Computed values

compound; system; theory; new C–Si bond length in the product [Å]
F-covered α-cristobalite SiO2(101), 4.9 F per nm²; ligand transfer F* + AlF(CH3)2 → CH3* + AlF2(CH3), which hands CH3 to a top Si atom (originally bonded to 3 O and 1 F), 1.63 nm² surface cell; r2SCAN+rVV10; 1.83